Calculated properties

With r2SCAN with HSE06 band edges, we obtain for a Mn5Si3/Ge(110) stack an n-type SBH of 0.478 eV and a p-type SBH of 0.175 eV.

Calculations on Fm-3m LaSe(100) on Fd-3m Y2Ti2O7(100) with r2SCAN+rVV10 with HSE06 band edges (remark: this method failed a lab check: a barrier's change between two metals on one substrate) yield an n-type SBH of 0.357 eV and a p-type SBH of 4.14 eV.

With r2SCAN+rVV10 with HSE06 band edges, we obtain for a Cr2AlC(0001)/BAs(110) Schottky contact (remark: this method failed a lab check: a barrier's change between two metals on one substrate) an n-type SBH of 1.34 eV and a p-type SBH of 0.410 eV.

Calculations on Pt(001) on CaZrO3(001) (orthorhombic perovskite structure) with r2SCAN+rVV10 with HSE06 band edges yield an n-type SBH of 2.62 eV.

With r2SCAN+rVV10 with HSE06 band edges, we obtain for a Nb(110)/GaBO3(10-11) Schottky contact (remark: this method failed a lab check: a barrier's change between two metals on one substrate) an n-type SBH of 1.76 eV and a p-type SBH of 4.55 eV.

With r2SCAN with HSE06 band edges, we obtain for a ZrC/ZnS(110) stack (remark: this method failed a lab check: a barrier's change between two contacts on one III–V crystal; this method failed a lab check: a barrier's change between two nitrides or other such compounds on Si or Ge) an n-type SBH of 1.07 eV and a p-type SBH of 2.29 eV.

Calculations on 1L-WSi2N4 contacted by W(110) with r2SCAN+rVV10 with HSE06 band edges (remark: this method failed a lab check: a barrier's change between two contacts, against spectra) yield an n-type SBH of 1.07 eV and a p-type SBH of 1.63 eV.

Calculations on a TiSi(001)/HfSe3(001) Schottky contact with r2SCAN+rVV10 with HSE06 band edges (remark: this method failed a lab check: a barrier's change between two metals on one substrate) yield an n-type SBH of 0.156 eV and a p-type SBH of 0.671 eV.

With r2SCAN+rVV10 with HSE06 band edges, we obtain for monolayer WSSe (Se side down) on CoSi2(111) (remark: this method failed a lab check: a barrier's change between two contacts, against spectra) an n-type SBH of 1.66 eV and a p-type SBH of 0.265 eV.

Calculations on a Cu(111)/HgCdTe2(112) [zincblende (110)] Schottky contact, fit 4 with r2SCAN+rVV10 with HSE06 band edges (remark: this method failed a lab check: a barrier's change between two metals on one substrate) yield an n-type SBH of -0.300 eV and a p-type SBH of 0.732 eV.

Calculations on R-3c Zr3O(11-23) on F-43m ZnTe(100) with r2SCAN+rVV10 with HSE06 band edges (remark: this method failed a lab check: a barrier's change between two metals on one substrate) yield an n-type SBH of 0.713 eV and a p-type SBH of 1.32 eV.

Calculations on a TiTe2(0001)/La2Pd2O5(100) Schottky contact with r2SCAN+rVV10 with HSE06 band edges (remark: this method failed a lab check: a barrier's change between two metals on one substrate) yield an n-type SBH of 0.809 eV and a p-type SBH of 2.05 eV.

Calculations on a NiGa/InAlP2(001) stack with r2SCAN with HSE06 band edges (remark: this method failed a lab check: a barrier's change between two contacts on one III–V crystal; this method failed a lab check: a barrier's change between two nitrides or other such compounds on Si or Ge) yield an n-type SBH of 1.22 eV and a p-type SBH of 1.01 eV.

With r2SCAN+rVV10 with HSE06 band edges, we obtain for a TaNi2(001)/Mg3Nb6O11(01-12) Schottky contact (remark: this method failed a lab check: a barrier's change between two metals on one substrate) an n-type SBH of 0.544 eV and a p-type SBH of 0.638 eV.

Calculations on Rh(111)/polar orthorhombic hafnia-structured HfO2(210) with r2SCAN+rVV10 with HSE06 band edges yield an n-type SBH of 3.23 eV.

With r2SCAN+rVV10 with HSE06 band edges, we obtain for Pm-3m PrHg(100) on Fd-3m ZnGa2O4(100) (remark: this method failed a lab check: a barrier's change between two metals on one substrate; 4f levels left out) an n-type SBH of 0.247 eV and a p-type SBH of 4.17 eV.

With r2SCAN+rVV10 with HSE06 band edges, we obtain for Fm-3m Ag(111) on P21/c BaO2H2(10-1), fit 2 (remark: this method failed a lab check: a barrier's change between two metals on one substrate) an n-type SBH of 3.29 eV and a p-type SBH of 3.19 eV.

Calculations on P63/mmc Mg(10-10) on P-3m1 La2O2Se(01-11) with r2SCAN+rVV10 with HSE06 band edges (remark: this method failed a lab check: a barrier's change between two metals on one substrate) yield an n-type SBH of 0.825 eV and a p-type SBH of 2.44 eV.

Calculations on a Hf(10-10)/6H SiC(10-10) Schottky contact with r2SCAN+rVV10 with HSE06 band edges (remark: this method failed a lab check: a barrier's change between two metals on one substrate) yield an n-type SBH of 1.07 eV and a p-type SBH of 1.84 eV.

Calculations on an Yb3Ge5/SiGe(110) stack with r2SCAN with HSE06 band edges yield an n-type SBH of 0.873 eV and a p-type SBH of 0.162 eV.

Calculations on a ZrSi2/BAs(001) stack with r2SCAN with HSE06 band edges (remark: this method failed a lab check: a barrier's change between two contacts on one III–V crystal; this method failed a lab check: a barrier's change between two nitrides or other such compounds on Si or Ge) yield an n-type SBH of 1.30 eV and a p-type SBH of 0.457 eV.

With r2SCAN+rVV10 with HSE06 band edges, we obtain for a TbHg(110)/LiNbO2(0001) Schottky contact, fit 2 (remark: this method failed a lab check: a barrier's change between two metals on one substrate; 4f levels left out) an n-type SBH of 1.10 eV and a p-type SBH of 1.26 eV.

With r2SCAN with HSE06 band edges, we obtain for an IrGe/In2AsP(001) stack (remark: this method failed a lab check: a barrier's change between two contacts on one III–V crystal; this method failed a lab check: a barrier's change between two nitrides or other such compounds on Si or Ge) an n-type SBH of 0.211 eV and a p-type SBH of 0.540 eV.

Calculations on a CrO2(110)/B6As(10-11) Schottky contact with r2SCAN+rVV10 with HSE06 band edges (remark: this method failed a lab check: a barrier's change between two metals on one substrate) yield an n-type SBH of 1.92 eV and a p-type SBH of 1.47 eV.

With r2SCAN with hybrid band edges, we obtain for a film of amorphous Hf0.8In0.2O1.9 on GaN (remark: a learned potential made the glass; this method failed a lab check: barrier for electrons) an electron tunneling barrier of 0.643 eV.

With r2SCAN+rVV10 with HSE06 band edges, we obtain for a TiN(100)/Li3P(0001) Schottky contact (remark: this method failed a lab check: a barrier's change between two metals on one substrate) an n-type SBH of -0.218 eV and a p-type SBH of 1.50 eV.

Calculations on a WSi2/AlP(001) stack with r2SCAN with HSE06 band edges (remark: this method failed a lab check: a barrier's change between two contacts on one III–V crystal; this method failed a lab check: a barrier's change between two nitrides or other such compounds on Si or Ge) yield an n-type SBH of 0.749 eV and a p-type SBH of 1.51 eV.

Calculations on a FePt(001)/InGaSb2(001) [zincblende (100)] Schottky contact with r2SCAN+rVV10 with HSE06 band edges (remark: this method failed a lab check: a barrier's change between two metals on one substrate) yield an n-type SBH of 0.150 eV and a p-type SBH of -0.0378 eV.

With r2SCAN+rVV10 with HSE06 band edges, we obtain for 1L-antimonene contacted by As(0001) (remark: this method failed a lab check: a barrier's change between two contacts, against spectra) an n-type SBH of 0.720 eV and a p-type SBH of 0.750 eV.

With r2SCAN+rVV10 with HSE06 band edges, we obtain for P63/mmc Ti2AlN(0001) on I4/mmm La2O2Te(101) (remark: this method failed a lab check: a barrier's change between two metals on one substrate) an n-type SBH of 0.812 eV and a p-type SBH of 1.81 eV.

Calculations on Rh(111) on MgGa2O4(001) (spinel structure) with r2SCAN+rVV10 with HSE06 band edges yield an n-type SBH of 1.91 eV.

Calculations on a Ru(10-10)/ZnTe(110) Schottky contact with r2SCAN+rVV10 with HSE06 band edges (remark: this method failed a lab check: a barrier's change between two metals on one substrate) yield an n-type SBH of 0.837 eV and a p-type SBH of 1.20 eV.